Simulation summary

trigonal Pd2AuCoSn4 (P-3m1) by mBEEF → near-Fermi-level density of states (DOS, window half-width ≈ 0.2 eV) 0.513 states/eV per atom
Ba2TaO4 (I4/mmm) by MACE-MPA-0 (machine-learned potential) → Voigt–Reuss–Hill shear modulus 43.44 GPa, VRH-averaged elastic modulus E 108.3 GPa, elastic stiffness constant C11 166.8 GPa, elastic stiffness constant C12 44.72 GPa, elastic stiffness constant C13 38.41 GPa, elastic stiffness constant C33 92.71 GPa
monoclinic MgBeSnPbAs4 (C2), C2 configuration by r²SCAN → calculated band-gap energy 0.29 eV
tetragonal TaNbMn2Ni4 (P4/mmm), +1% uniaxial strain parallel to [001] by GGA-PBEsol → mean atomic volume 12.2 Å³ per atom
CdZn3O4 (R-3m), +1% biaxial strain in the (0001) plane by r²SCAN → lattice parameter a 3.125 angstrom, lattice parameter c 30.39 angstrom, density 7.221 g/cc, average distance from each atom to its closest neighbor 2.181 angstrom, smallest first-neighbour distance of cadmium 2.335 angstrom, distance from Cd to its farthest first-shell neighbor 2.335 angstrom
orthorhombic ordered Hf0.5Ti0.5Cr2 (Pmma), -3% uniaxial strain parallel to [100] by r²SCAN+rVV10 → mean atomic volume 13.7 Å³ per atom
rhombohedral niobium disulfide (NbS2) (R-3m), (0001) plane strained biaxially by +1.2% by HSE12s → calculated band-gap energy 0.00 eV [experiment: unstrained NbS2 (phase not stated): band gap = 0 eV (a metal, no gap)]
monoclinic Sr2MgCl6 (C2/m) by LDA (VWN) → calculated band-gap energy 4.04 eV